DFT results

Task: estimate the RPBE result for Sb_4 on clean TiC(100) (prior to any reaction with the substrate) (remark: the same calculation in r2SCAN+rVV10 missed its lab check).
Answer: E_upright/heaped − E_flat 1.06 eV